Computed values

Compound & Symmetry & Case & Method & Remark & Result & lab value \\
\hline
trigonal MgGe3Zn2O6 & P3m1, no. 156 & - & r²SCAN & - & calculated smallest direct gap 0.617 eV & - \\
tetragonal Nb2CN & P4/nmm, no. 129 & - & PET-OMAD-S (machine-learned potential) & - & volume 10.8 Å³ per atom & - \\
orthorhombic HfZr3O8 & C222, no. 21 & (100)-plane biaxial strain: +3%, cell clamped out of plane & GGA-PBE & doubtful & hole mass (harmonic mean over directions) 2.224 m_e & - \\
NbMoS4 & - & sheet, +3% uniaxial strain in its plane, at right angles to a shortest lattice vector & PW91 & - & work function 6.11 eV & - \\
hexagonal Ni6BSi2 & P-62m, no. 189 & +2.25% shear deformation between [1-100] and [11-20] & AM05 & - & density of states within about 0.2 eV of the Fermi level 0.445 states/eV per atom & - \\
rhombohedral yttrium monoaluminate & R32, no. 155 & constrained to the ScAlO3 lattice & GGA-PBE & doubtful & hole mass (harmonic mean over directions) 1.596 m_e & - \\
rocksalt strontium monosulfide & Fm-3m, no. 225 & - & PBE+D3(BJ) & - & calculated band gap 2.82 eV & band gap = 4.3 eV (face-centred cubic) \\
orthorhombic SbAl2PAs2 & Imm2, no. 44 & - & PBEsol+D3(BJ) & doubtful: it includes the strain energy of another functional's geometry & energy of formation 0.00 eV per atom & - \\
orthorhombic InAuSe & Cmme, no. 67 & - & rev-vdW-DF2 & doubtful: it includes the strain energy of another functional's geometry & energy of formation 0.07 eV per atom & - \\
Sr2CoVO6 & P4/mmm & - & GGA-PBEsol & - & net moment 0.20 μB per atom & - \\
rhombohedral Bi2SSeTe & R3m, no. 160 & - & r²SCAN+D4 & - & calculated band gap 1.31 eV & - \\
rhombohedral GeSb2S4 & R3m, no. 160 & +1.5% (0001) biaxial strain & rev-vdW-DF2 & - & strain normal to the (0001) plane -1.655 % & - \\
monoclinic MgSn5O6 & Pm, no. 6 & at 5 gigapascals & PBE+D3(BJ) & - & mean electron mass 0.55 electron masses & - \\
monoclinic Hf2ZrGeO8 & P2/m, no. 10 & - & LDA & doubtful: it includes the strain energy of another functional's geometry & energy of formation -3.32 eV per atom & - \\
TiZrPTe2 & - & isolated sheet, uniaxial strain εyy = +4.8%, y in-plane and ⊥ shortest lattice vector & rSCAN & - & density of states within about 0.2 eV of the Fermi level 0.405 states/eV per atom & - \\
hexagonal PtAu & P-6m2, no. 187 & - & EAM (force field) & doubtful: it relaxed to a cell whose proportions differ from the given one's by over 8% & elastic Debye temperature 189.9 K & - \\
Ge11Si & Cm & -1% biaxial strain in the (010) plane & GGA-PBEsol & - & energy relative to the unstrained cell 2.427 meV/atom; mean in-plane stress, positive in tension -1.682 GPa & - \\
tetragonal LuRe4Al8 & I4/mmm, no. 139 & at 4 gigapascals & LDA & - & density of states within about 0.4 eV of the Fermi level 0.367 states/eV per atom & - \\
orthorhombic NaLiCu2S2 & Immm, no. 71 & - & MACE-MPA-0 (machine-learned potential) & - & lowest optical phonon at the zone centre (negative if imaginary) -29.17 cm⁻¹ & - \\
tetragonal SrPbTi2O6 & P4/mmm, no. 123 & at 9 gigapascals & PET-OMAD-S (machine-learned potential) & - & volume 11.4 Å³ per atom & - \\
orthorhombic W2MoSe9 & Cmmm, no. 65 & - & GGA-PBE & - & energy of formation 0.14 eV per atom & - \\
rhombohedral Zr3Ge3N8 & R3, no. 146 & - & HSE06@PBE & - & calculated smallest direct gap 2.388 eV & - \\
MgZn3O4 & P3m1 & +4.5% uniaxial strain along [0001], other dimensions held & GGA-PBEsol & - & energy relative to the unstrained cell 14.23 meV/atom; uniaxial stress, positive in tension 8.836 GPa & - \\
cubic CeMg & Pm-3m, no. 221 & - & GGA-PBEsol & - & lattice constant a 3.757 Å; density 5.147 g/cm³; mean distance to the nearest neighbour 3.254 Å; shortest distance from Mg to its first shell of neighbours 3.254 Å; longest distance from Mg to its first shell of neighbours 3.254 Å & a = 3.9 Å (CsCl type) \\